r²SCAN predicts that ScMgPd (space group I4mm) has a width of hyperbolic range of 0.13 eV and a mean interband ε2 from 800 to 2500 nm of 40.

HSE06 gives C11H8Br2 (space group P-1) a calculated band gap of 3.16 eV.

r²SCAN gives orthorhombic HgPdRh2O6 (space group #65) an interband ε2 (0.5 eV) of 24, an interband ε2 (0.75 eV) of 12, an interband ε2 (1 eV) of 7.4, an interband ε2 (1.25 eV) of 4.7, an interband ε2 (1.5 eV) of 3.6 and an interband ε2 (2 eV) of 4.8.

r²SCAN predicts that tetragonal KNa2Hg4 (space group #139) has a field gradient Vzz (K) of 0.21 ×10²¹ V/m², a field gradient's asymmetry (K) of 0.00, a quadrupole coupling size (K) of 0.309 MHz, a highest NQR line (K) of 0.154 MHz, a field gradient Vzz (Na) of 0.40 ×10²¹ V/m² and a field gradient's asymmetry (Na) of 0.00.